Simulation summary

Within DFT (PBEsol), VCs2Br4I2 (I4/mmm, #139) is found to have a spin polarisation near the Fermi level of 99.19 % and a largest single-site spin moment (m_max) of 1.056 Bohr magnetons. Within DFT (PBEsol), Ir3Mn2Ge (P-3m1, #164) (at 6 gigapascals) (remark: doubtful: two programs disagree under PBEsol) is found to have a spin polarisation near the Fermi level of 39.09 %.